Relaxed structures from a DFT study of InAlP2 (P-4m2) with Be on 3.12% of the Al sites (3.4×10²⁰ cm⁻³); ordered alloy, periodic array of neutral dopants, at the undoped r2SCAN lattice

They can include metastable forms, forms that only their symmetry keeps from distorting, and reference structures, such as a clean host or a free molecule. Many lattices were held, and may come from another functional.

A doped cell (31 Al, 1 Be, 32 In and 64 P atoms), relaxed in r2SCAN on the undoped crystal's lattice:
128
Lattice="16.0655 0 0 0 16.0655 0 8.0328 8.0328 11.3876" pbc="T T T"
In 4.009 0.05 0.041
In 8.027 0.005 0
In 12.055 0.005 0
In 16.073 0.05 0.041
In 4.009 3.967 0.041
In 8.027 4.012 0
In 12.055 4.012 0
In 16.073 3.967 0.041
In 4.015 8.023 0.005
In 16.066 8.023 0.005
In 4.015 12.059 0.005
In 16.066 12.059 0.005
P 3.909 2.008 1.638
P 8.019 2.008 1.559
P 12.063 2.008 1.559
P 16.173 2.008 1.638
P 4.013 6.016 1.555
P 8.032 6.025 1.553
P 12.05 6.025 1.553
P 16.069 6.016 1.555
P 4.017 10.041 1.552
P 8.033 10.041 1.552
P 12.049 10.041 1.552
P 16.065 10.041 1.552
P 4.013 14.066 1.555
P 8.032 14.057 1.553
P 12.05 14.057 1.553
P 16.069 14.066 1.555
Be 2.008 2.008 2.847
Al 5.973 2.008 2.826
Al 10.041 2.008 2.844
Al 14.109 2.008 2.826
Al 6.019 6.019 2.847
Al 10.041 6.025 2.846
Al 14.063 6.019 2.847
Al 6.025 10.041 2.848
Al 10.041 10.041 2.847
Al 14.057 10.041 2.848
Al 18.074 10.041 2.85
Al 6.019 14.063 2.847
Al 10.041 14.057 2.846
Al 14.063 14.063 2.847
Al 18.074 5.973 2.867
Al 18.074 14.109 2.867
P 18.074 3.909 4.056
P 6.016 4.013 4.139
P 10.041 4.017 4.142
P 14.066 4.013 4.139
P 6.025 8.032 4.141
P 10.041 8.033 4.142
P 14.057 8.032 4.141
P 18.074 8.019 4.135
P 6.025 12.05 4.141
P 10.041 12.049 4.142
P 14.057 12.05 4.141
P 18.074 12.063 4.135
P 6.016 16.069 4.139
P 10.041 16.065 4.142
P 14.066 16.069 4.139
P 18.074 16.173 4.056
In 8.023 4.015 5.689
In 12.059 4.015 5.689
In 16.115 4.009 5.653
In 20.032 4.009 5.653
In 8.032 8.033 5.696
In 12.05 8.033 5.696
In 16.07 8.027 5.694
In 20.077 8.027 5.694
In 8.032 12.049 5.696
In 12.05 12.049 5.696
In 16.07 12.055 5.694
In 20.077 12.055 5.694
In 8.023 16.066 5.689
In 12.059 16.066 5.689
In 16.115 16.073 5.653
In 20.032 16.073 5.653
P 8.035 6.023 7.248
P 12.047 6.023 7.248
P 16.067 6.012 7.238
P 20.08 6.012 7.238
P 8.035 10.041 7.25
P 12.047 10.041 7.25
P 16.065 10.041 7.246
P 20.083 10.041 7.246
P 8.035 14.059 7.248
P 12.047 14.059 7.248
P 16.067 14.07 7.238
P 20.08 14.07 7.238
P 8.031 18.074 7.246
P 12.05 18.074 7.246
P 16.069 18.074 7.231
P 20.079 18.074 7.231
Al 10.041 6.034 8.55
Al 14.059 6.026 8.541
Al 18.074 6.025 8.535
Al 22.088 6.026 8.541
Al 14.057 10.041 8.546
Al 18.074 10.041 8.541
Al 22.09 10.041 8.546
Al 10.041 14.048 8.55
Al 14.059 14.056 8.541
Al 18.074 14.057 8.535
Al 22.088 14.056 8.541
Al 10.041 18.074 8.541
Al 14.066 18.074 8.532
Al 18.074 18.074 8.528
Al 22.081 18.074 8.532
Al 10.041 10.041 8.553
P 14.045 8.034 9.843
P 18.074 8.032 9.835
P 22.102 8.034 9.843
P 14.045 12.047 9.843
P 18.074 12.05 9.835
P 22.102 12.047 9.843
P 10.041 16.064 9.835
P 14.055 16.067 9.833
P 18.074 16.067 9.832
P 22.092 16.067 9.833
P 10.041 20.083 9.835
P 14.055 20.08 9.833
P 18.074 20.08 9.832
P 22.092 20.08 9.833
P 10.041 8.036 9.85
P 10.041 12.046 9.85
In 16.066 16.064 11.385
In 20.082 16.064 11.385
In 16.066 20.083 11.385
In 20.082 20.083 11.385
